DFT results

| crystal | system | method | remark | electron affinity [eV] |
|---|---|---|---|---|
| GaSe (gallium monoselenide) | 2D sheet, bilayer, one layer rotated by 180°, Se at the hollow site | LDA | - | 4.3 |
| PbBi$_{2}$Te$_{4}$ | 2D sheet, double layer, interlayer rotation 180°, Te over a subsurface Te site | LDA | doubtful | 4.7 |
| InSe (indium(II) selenide) | 2D sheet, 180°-twisted bilayer, Se-on-In stacking | r2SCAN | - | 4.5 |
| WSeTe | 2D sheet | LDA | doubtful | 3.8 |
| TiSe$_{2}$ (titanium(IV) selenide) | 2D sheet, bilayer, 180° twist, Se on top of Se | PBE+D3(BJ) | - | 5.6 |
| MoSSe | sheet, two layers, parallel, S over Se | PBE+D3(BJ) | doubtful | 3.6 |
| ZrS$_{2}$ (zirconium disulphide) | 2D sheet, bilayer, 180° twist, S on top of S | rSCAN | - | 5.5 |
| Sb$_{2}$Se$_{2}$Te | 2D sheet, 180°-twisted bilayer, Se-on-Sb stacking | HSE06 | doubtful | 4.1 |
| InS (indium(II) sulfide) | 2D sheet, bilayer, 180° twist, S on top of S | PBE+D3(BJ) | - | 4.6 |
| GeSe (germanium(II) selenide) | 2D sheet | PBE+SOC | doubtful | 3.6 |
| MnS$_{2}$ (manganese disulphide) | 2D sheet, bilayer, 180° twist, S on top of S | r2SCAN | - | 5.6 |
| ScGe$_{2}$SbS$_{5}$ | 2D sheet | r2SCAN+rVV10 | doubtful | 5.6 |
| InGaS2 | sheet, two layers, parallel, S over S | HSE06@PBE | doubtful | 4.5 |
| BiSbSe$_{2}$Te | 2D sheet | r2SCAN+D3(BJ) | - | 4.6 |
| BN (boron nitride) | 2D sheet, bilayer, 0° twist, N atop N | r2SCAN+rVV10 | - | 1.2 |
| PtSSe | 2D sheet, 180°-twisted bilayer, S-on-Pt stacking | RPBE | doubtful | 4.0 |
| GeScSbSe4 | sheet, two layers, turned 180°, Se over Se | r2SCAN | doubtful | 5.0 |
| WSTe | 2D sheet, bilayer, 0° twist, S atop W | PBE | doubtful | 3.0 |
| Cd2AsI | sheet, two layers, turned 180°, I over a hollow | rSCAN | doubtful | 4.1 |
| InGaSe2 | sheet, two layers, parallel, Se over a hollow | PBE+D3(BJ) | doubtful | 4.7 |
| NiClBr | sheet | PBE+D3(BJ) | doubtful | 5.0 |
| WSSe | 2D sheet, 180°-twisted bilayer, Se-on-S stacking | LDA+SOC | doubtful | 5.0 |
| Bi$_{2}$S$_{3}$ (bismuth sulphide) | 2D sheet, bilayer, 0° twist, S atop S | PBE+D3(BJ) | - | 5.3 |
| InGaSSe | 2D sheet, 180°-twisted bilayer, S-on-Ga stacking | PBE+D3(BJ) | doubtful | 4.0 |
| GeSSe | 2D sheet, bilayer, 180° twist, Se on top of Se | r2SCAN+D3(BJ) | doubtful | 6.1 |
| SnSSe | 2D sheet, bilayer, 180° twist, S on top of S | LDA | doubtful | 5.4 |
| MoSe$_{2}$ (molybdenum(IV) selenide) | 2D sheet, 180°-twisted bilayer, Se-on-Mo stacking | HSE06@PBE | - | 3.6 |
| BiSbTe$_{3}$ | 2D sheet, double layer, interlayer rotation 180°, Te over a subsurface Te site | PBE+D3(BJ) | - | 4.3 |
| Bi2SeTe2 | sheet | HSE06@PBE | doubtful | 4.6 |
| PbCl$_{2}$ (plumbous chloride) | 2D sheet, bilayer, 0° twist, Cl atop Cl | HSE06@PBE | - | 4.0 |
| PtSe$_{2}$ (platinum(IV) selenide) | 2D sheet, double layer, interlayer rotation 180°, Se over a subsurface Se site | HSE06 | doubtful | 4.4 |
| GeSb2Te4 | sheet | LDA | doubtful | 4.2 |